ordered Mg0.25Zn0.75O (No. 156), (0001)-plane biaxial strain: -3.6%
functional: PBEsol
mean atomic volume: 11.4 A^3/atom